RhCu₂In in P4/mmm, #123, Ru(Rh) defect, sublattice concentration 1/8; optPBE-vdW; average DOS within approximately ±0.4 eV of the Fermi level: 0.323 states/eV per atom
4Hb-TaSe2 in P63/mmc; HSE03; average DOS within approximately ±0.4 eV of the Fermi level: 0.468 states/eV per atom
Hf₄InTe₈ in R3̄m, #166, neutral Teᵢ defect, 52-atom supercell; PBEsol; average DOS within approximately ±0.4 eV of the Fermi level: 0.356 states/eV per atom
CaPd2Sn in P63/mmc; r²SCAN+SOC; average DOS within approximately ±0.4 eV of the Fermi level: 0.480 states/eV per atom
Ti₂V₅W₅ in P3m1, #156, Mn(V) defect (next to 2 Ti, 3 V and 9 W), sublattice concentration 1/15; HSE06; average DOS within approximately ±0.4 eV of the Fermi level: 0.857 states/eV per atom
Mo₂V₂STe₇ in P3m1, #156, Ta(V) defect (6-fold site), sublattice concentration 1/6; LDA; average DOS within approximately ±0.4 eV of the Fermi level: 0.483 states/eV per atom; spin polarization near the Fermi level: -6.93 %; total spin moment m_s of the cell: 3.919 Bohr magnetons; maximum spin magnetic moment on a single atom: 0.880 Bohr magnetons
Mg3Y3PtPd2 in P31m; vdW-DF-C09; average DOS within approximately ±0.4 eV of the Fermi level: 0.732 states/eV per atom
Cs2MgPbAsP in Pmm2; WC; average DOS within approximately ±0.4 eV of the Fermi level: 0.216 states/eV per atom